DFT results

SiC adsorbed on Mo(110) by r2SCAN+rVV10//rev-vdW-DF2 (remark: the same calculation in rev-vdW-DF2 missed its lab check) -> E<sub>form</sub> (ref. CH<sub>4</sub>(g), SiH<sub>4</sub>(g), H<sub>2</sub>(g)) 0.15 eV
SiClI* → SiI* + Cl* on the Si-terminated CoSi<sub>2</sub>(111) surface by r2SCAN+rVV10//rev-vdW-DF2 (remark: the same calculation in rev-vdW-DF2 missed its lab check) -> E<sub>a</sub> from the adsorbed reactant 0.75 eV
amorphous InGaZnO<sub>4</sub> with 6.9 OH groups/nm², surface Ga atom (bonded to 4 O, and to N of the adsorbate; 0.8 Å below the adsorbate-free surface's top heavy atom) beside reacted Sn(NMe2)4 (turned into C8H25N4Sn (with H from the slab, on Ga and O)), coverage 0.86 per nm² by HSE06 ΔSCF on r2SCAN+rVV10 geometries (remark: its lab check passed, but had no case like this; one small patch, and a learned potential made the glass; the surface is metastable, as it has a lower form; its calibration, in a metal, may not carry over; other products may be lower) -> Ga 2p3/2 XPS binding energy referred to the vacuum level of the surface before adsorption and calibrated to a single measured peak 1122.20 eV
SiH<sub>3</sub> adsorbed on the mixed cobalt/silicon-terminated (100) face of CoSi already carrying 20.5 cobalt adatoms per square nanometer, 1.17 nm² cell by rev-vdW-DF2 (remark: an adsorbed state may be short-lived) -> d(Si_ads–Co_surf), shortest 2.28 Å, d(H_ads–Co_surf), shortest 1.58 Å, longest Si-H bond length in the adsorbate 1.77 Å
amorphous SiO<sub>2</sub> with 4.1 OH/nm², band of the Si-O stretch of OH bonded to Si (mixed with the motion of the slab's own bonds; bend of OH bonded to Si; one mode per cell) at the reacting site after the step O-H* + O-SiCl3* → (O)2SiCl2* + HCl (earlier: SiCl4 binds at O-H and loses Cl as HCl), 1.5 nm² cell by PBEsol (remark: such values missed their lab check in r2SCAN+rVV10; one small patch, and a learned potential made the glass; the product may have lower forms) -> harmonic vibrational wavenumber ν̃ 1014 cm-1
amorphous gallium zinc oxide with an atomic Ga:Zn ratio of 5:1, O atom (of a hydroxyl; neighbours Ga at 1.96 Å (which has 5 O), Ga at 1.98 Å (5 O); H at 0.969 Å; 0.97 Å from the defect) at interstitial H (charge -1; as a hydroxyl; nearest metals Ga at 2.3 Å, Ga at 2.4 Å, Ga at 2.4 Å, Ga at 2.9 Å and Ga at 3.0 Å) by LAK ΔSCF on r2SCAN geometries (remark: a learned potential made the glass; metals trap two of the electrons, and in HSE06 such forms are almost never as stable as charge +1; without the cell's charged background, about 0.2 eV higher per unit of positive charge) -> O 1s chemical shift in binding energy, referenced to the average of all O sites in the defect-free film 0.50 eV
3-atom Ru cluster on Si(100)-(2×1):Cl with one Cl on each dimer atom, lowest form found, including any reaction with the surface by r2SCAN+rVV10 (remark: an atom lies within the surface; it reacts with the surface, and a lower structure may well be missing) -> closest Ru···Ru contact within the cluster 2.90 Å, minimum distance to surface Si atoms 2.27 Å, total Bader charge of the cluster -2.39 e, sum of the Hirshfeld spin moments of the cluster atoms 0.0 μB, binding energy of the cluster to the surface, relative to the free cluster in the same frozen geometry (positive if bound) 12.63 eV
Al(C<sub>2</sub>H<sub>5</sub>)Cl<sub>2</sub> on Al-terminated θ-CuAl<sub>2</sub>(001) by r2SCAN+rVV10//rev-vdW-DF2 (remark: the same calculation in rev-vdW-DF2 missed its lab check) -> chemisorption or physisorption energy (negative if bound) -1.80 eV, ΔE<sub>form</sub> (ref. Al(s), CH<sub>4</sub>(g), HCl(g), H<sub>2</sub>(g)) -2.47 eV
layered hexagonal (held flat) AlN with Gd on 8.33% of the cation sites, clamped to the wurtzite phase's (0001) plane at 0% biaxial strain, one quasi-random Al44Gd4N48 cell by r2SCAN (remark: not checked against measurements) -> lattice parameter a 3.173 Å, lattice constant c 4.585 Å
amorphous Al2O3 with 7.2 OH per nm², Al atom (bonded to H and 2 C, and to O of the surface) of intact adsorbed AlHMe2, coverage 0.90 per nm² by r2SCAN+rVV10 (remark: one small patch, and a learned potential made the glass; the surface is metastable, as it has a lower form; a bond of the surface opens) -> d_Al-H 1.64 Å, shortest Al–C bond 1.97 Å, maximum Al–C bond length 1.98 Å, adsorbate–surface Al–O bond length 1.88 Å, height along the surface normal, measured from the adsorbate-free slab's topmost heavy atom 0.0 Å
amorphous Si3N4 with 4.3 NH2 and 4.3 NH per nm², reaction N-H* + Ru(EtCp)2 → N-Ru(EtCp)* + EtCpH (Ru(EtCp)2 = bis(ethylcyclopentadienyl)ruthenium) at a full inhibitor layer of HCOOH (bound by HCOOH + NH2* → CHO2* + NH3; 4.3 per nm²), less one molecule per cell,, 1.16 nm² cell, gas at 10 Pa by transition-state theory on rev-vdW-DF2//r2SCAN+rVV10 (remark: not checked against measurements; an unconfirmed saddle; crowded by its periodic images; its edge-sharing tetrahedra may be unusually reactive; one patch of a glass that a learned potential made; the slab has a lower form; with estimated vibrations) -> Arrhenius activation energy of the reaction from the adsorbed state at 250 °C 2.82 eV, common logarithm of the forward reaction rate coefficient (per second, from the adsorbed state) at 250 °C -14.3
V_O–Al complex (2 Al in place of 2 Hf adjacent to the vacancy) near the HfO<sub>2</sub>/InGa<sub>3</sub>Zn<sub>2</sub>O<sub>8</sub> interface (both amorphous), 0.2 Å into the amorphous HfO2 from interface 1 by HSE06 (remark: one site in one model) -> total spin magnetisation in charge state 0 0.00 μB
TiAlN2 (I41/amd), Sn on Ti's site, an ordered alloy by RPBE on r2SCAN geometries (remark: not checked against measurements) -> E<sub>sol</sub>(Sn), μ_Sn = E<sub>bulk</sub>(Sn), μ_Ti = E<sub>bulk</sub>(Ti) 6.09 eV
complex formation step Pb(H<sub>2</sub>O)<sub>6</sub>²⁺ + Cl⁻ ⇄ PbCl(H<sub>2</sub>O)<sub>3</sub>⁺ + 3 H<sub>2</sub>O in aqueous medium by PBE0-D3(BJ)/SMD//B3LYP-D4 with 12 explicit outer waters (remark: the same calculation in ωB97M-V/SMD missed its lab check; the method's mean absolute error on like measurements is 2.2 log units) -> log10 of the complex formation constant at 25 °C 3.3
gas-phase dissociative electron attachment e⁻ + nBuNH2 → NH2CH2CH2 + C2H5⁻, parent molecule: butylamine by ωB97M-V//ωB97X-D3(BJ) (remark: not checked against measurements) -> minimum energy thermochemically required for the reaction at 0 K 3.97 eV
Rh<sub>2</sub>Si(111) slab (Pnma), outer planes as cut: Si/Si/Rh/Rh at depths of 0.0/0.2/0.8/1.0 Å, axes: 5.5 × 3.9 × 7.4 Å by optB88-vdW//rev-vdW-DF2 (remark: not checked against measurements) -> surface energy per unit area (at mid-range chemical potentials) 2.22 J/m^2
amorphous In-Ga-Zn oxide (In:Ga:Zn = 2:1:3), O atom (neighbours In at 2.00 Å (which has 6 O), In at 2.09 Å (5 O), In at 2.10 Å (6 O); 3.38 Å from the defect) at an O vacancy holding one H (charge +1; as H on metal; the missing O was bonded to 2 In and 2 Zn; nearest metals In at 1.9 Å, Zn at 1.9 Å, In at 2.4 Å, Zn at 2.4 Å and Zn at 3.7 Å) by HSE06 on r2SCAN geometries (remark: such values missed their lab check; a learned potential made the glass) -> ¹⁷O quadrupole coupling C_Q (eQV_zz/h) 5.38 MHz, η<sub>Q</sub> 0.31
the gas-phase reaction HfCl4 + SiH(NH2)3 → HfHCl3 + SiCl(NH2)3, second reactant: a molecular model of a hydride on nitride; surface modeled: silicon nitride by ωB97X-D3(BJ) -> interatomic distance R(Hf-H) of the newly created bond in the first product 1.83 Å, Mayer bond order of the new Hf-H bond in the first product 0.98, Hirshfeld partial charge on the Hf atom of the first product 0.66 e, length of the newly formed Si–Cl bond in the second product 2.07 Å, Mayer's bond order for the new silicon-chlorine bond in the second-listed product 1.10, Hirshfeld (stockholder) charge on the second product's Si atom 0.44 e
Ge dangling-bond defect (three Si nearest neighbors) near the interface of SiO<sub>2</sub> with (001)-oriented relaxed Si<sub>0.75</sub>Ge<sub>0.25</sub>, 0.5 Å into the Si0.75Ge0.25 from interface 2, total charge +1, reaction: Ge-H + H in a bond of the channel → bare Ge + H2 by r2SCAN (remark: one path at one site in one model; the reactants have a lower arrangement; the same calculation in HSE06 missed its lab check) -> E<sub>TS</sub> − E<sub>IS</sub> 0.88 eV, reaction energy, ΔE 0.05 eV
Al(CH<sub>3</sub>)<sub>2</sub>ClF adsorbed on the Al-terminated (110) surface of γ-TiAl by rev-vdW-DF2 (remark: this method missed its lab check) -> formation energy with Al(s), CH<sub>4</sub>(g), HCl(g), HF(g) and H<sub>2</sub>(g) as reference species -3.01 eV
reactant complex of the gas-phase ligand exchange Rh(C2H4)2Cp + Al(CH3)3 → Rh(C2H4)2(CH3) + Al(CH3)2Cp, singlet by ωB97X-D3(BJ) -> Al-C internuclear distance for the bond formed in going from reactants to products 3.05 Å, MBO of the Al–C bond that forms in the reaction 0.00
gaseous TeO3, name: tellurium trioxide by CCSD(T)//ωB97X-D3(BJ) (remark: not checked against measurements) -> vertical ionization energy 12.44 eV, EA (vertical) 2.37 eV, anion vertical electron detachment energy (VEDE) 4.48 eV
gaseous Ta(NtBu)H, name: (tert-butylimido)hydridotantalum by ωB97M-V//ωB97X-D3(BJ) (remark: a ground state's spin is unsure; spin-contaminated; lacks the spin-orbit correction) -> energy of the relaxed cation relative to the cation at the neutral geometry -0.13 eV, E(anion//anion) − E(anion//neutral) -0.08 eV
m-HfO<sub>2</sub>, substitutional Ta impurity at the Hf site, charge 0, spin 1/2, about C1 symmetry, nucleus: Hf with 7 O at 2.04 to 2.24 Å, 3.42 Å from the atom with the most spin by r2SCAN on HSE06 geometries (remark: hardly checked against measurements for such a metal; the isotropic part lacks core polarization) -> ¹⁷⁷Hf isotropic hyperfine parameter a<sub>iso</sub> 22.8 MHz, ¹⁷⁷Hf anisotropic hyperfine parameter b (A∥ = a + 2b) -0.37 MHz
interstitial O near the interface of amorphous HfO2 on amorphous In3GaZn2O8, 1.8 Å into the amorphous In3GaZn2O8 from interface 1, bonded to 1 Hf + 1 In + 1 O at charge +2, bonded to 2 Hf + 1 Zn at charge -2 by HISS (remark: one site in one model; its depth differs with its charge; the same calculation in HSE06 missed its lab check) -> effective correlation energy U_eff at charge state +1 0.72 eV, effective correlation energy U_eff at charge state 0 1.99 eV, effective correlation energy U_eff at charge state -1 -0.80 eV
amorphous multicomponent oxide with In, Ga and Zn cations in a mole ratio of 1:2:1, In atom (bonded to 6 O at 2.11 to 2.29 Å), defect-free, quenched sample 2 by HSE06 on r2SCAN geometries (remark: such values missed their lab check, which had only other elements; a learned potential made the glass) -> ¹¹⁵In quadrupolar coupling constant C_Q 201 MHz
C dangling bond (three Si back bonds) near the interface of SiO<sub>2</sub> with the polar faces of 4H-SiC, 0.8 Å into the 4H-SiC from interface 2, the C face, (000-1), of 4H-SiC against SiO2, total charge 0, reaction: C-F + H2O → C-OH + HF by HISS + transition-state theory with a kT/h prefactor (remark: one path at one site in one model; the reactants have a lower arrangement; not checked against measurements) -> base-10 logarithm of the zero-point-corrected forward rate in s⁻¹ at 125 °C -34.5, base-10 logarithm of the zero-point-corrected forward rate in s⁻¹ at 400 °C -14.9
bond scission of adsorbed AlHCl that gives AlCl* and H* on rhodium (111) by harmonic transition-state theory on rev-vdW-DF2 (remark: this method missed its lab check on barriers) -> log10 k<sub>b</sub> (s⁻¹ per site, unit coverages) at 300 °C 12.5
gas-phase reaction Al(CH3CH(CH2)CH3)2(EtCp) → Al(CH3CH(CH2)CH3)(EtCp) + CH3CH(CH2)CH3 by a collision-limit estimate on r2SCAN-D4//PBE0-D3(BJ) with Lindemann falloff (remark: not checked against measurements) -> log10 of an upper bound on the rate constant in s⁻¹ at 300 °C, in 100 Pa of N<sub>2</sub> -4.8
cleavage of the Ge–Ge bond in the Ge cluster model Ge(GeH<sub>3</sub>)<sub>3</sub>-GeH<sub>3</sub> by aqueous HF<sub>2</sub>⁻, 3 further explicit waters, etchant at 1 mol/L, direct path with no adduct by ωB97M-V/SMD//B3LYP-D4 (remark: this method missed its lab check; the change with temperature is unreliable; ωB97M-V's barriers for Ge and SiGe are far above those from measured etch rates) -> Gibbs free energy of activation ΔG‡ at 80 °C for the greatest climb from the reactants or any previously reached minimum 178.1 kJ/mol, log10 of the Eyring rate constant per bond (s⁻¹) at 80 °C and 1 M etchant -13.5
ferroelectric Pca2_1 HfO<sub>2</sub>(001) film sandwiched between Pt(111) electrodes under short-circuit conditions, 8 cation planes thick, fcc Pt strained to fit the film, abrupt single-domain model, polarization counted from cubic fluorite by PBEsol in Quantum ESPRESSO on r2SCAN+rVV10 geometries (remark: not checked against measurements; the electrode is strained by up to 6.2%; an electrode reconstructed) -> electric field across the film thickness (negative when opposing the polarisation) 1.4 MV/cm
B3 (zinc blende) Al<sub>0.67</sub>Sc<sub>0.33</sub>N containing 12.5 at.% substitutional Mg (cation-site basis) and 4.17% compensating V_N (N-site basis), stress-free, one quasi-random Al26Sc16Mg6N46 cell by r2SCAN+rVV10 (remark: not checked against measurements) -> lattice parameter a 4.594 Å